Calculations on ordered Hf0.5Zr0.5C [R-3m] (constrained to the HfTiC2 lattice) with MS2 yield a DOS near E_F (about ±0.2 eV) of 0.130 states/eV per atom.
Calculations on GaB3N3As [Pmm2] (constrained to the GaB3N3P lattice) with PBE+D3(BJ) yield an average nearest-neighbor distance of 1.545 Å and an As-site bond length averaged over the 3 nearest neighbours of 1.838 Å.
With PBEsol, we obtain for ordered NiGe0.5Si0.5 [P2_1] ((001) in-plane biaxial strain of +1%) a V/N of 12.0 Å3/atom.
With PBEsol, we obtain for ordered Ga0.75Al0.25As [Amm2] (under 1.5 GPa) a directionally averaged hole effective mass (harmonic mean) of 0.118 m_0.
With MACE-MPA-0 (machine-learned potential), we obtain for ordered Sn0.5Si0.5O2 [C2] ((001) in-plane biaxial strain of -3%) a V/N of 17.8 Å3/atom.
Experiment gives TaYO4 (phase not stated) a density of 7.5 g/cm³ (Nb-activated phosphor). Calculations on TaYO4 [P-4m2] with LDA yield a crystal density of 8.423 g/cm3, an average nearest-neighbor distance of 2.092 Å, a lattice parameter along the a axis of 3.533 Å, a cell length c of 5.274 Å and an Y-site bond length averaged over the 4 nearest neighbours of 2.165 Å.
With GLLB-SC, we obtain for NbScPb2O6 [P4/mmm] (remark: doubtful) a directionally averaged hole effective mass (harmonic mean) of 0.622 m_0.
Calculations on FeRuAl2O6 [C2/m] with r²SCAN yield a net magnetic moment μ of 0.45 μB/atom.